Calculated properties

InGaZnO4 (amorphous), O atom (bonded to 1 Ga and 2 Zn; 2.77 Å from the defect) at an O vacancy (charge +2; the missing O was bonded to 2 Ga and 1 Zn; nearest metals Ga at 2.1 Å, Zn at 2.2 Å, Ga at 2.6 Å, Zn at 3.0 Å and In at 3.2 Å); DFT-r2SCAN (remark: not checked against measurements; a learned potential made the glass; without the cell's charged background, about 0.2 eV higher per unit of positive charge; with the core hole its sign may differ); initial-state O 1s binding-energy shift (relative to its element's mean in the defect-free film) 0.23 eV; initial-state O 1s binding-energy shift (relative to the same atom without the defect) 0.61 eV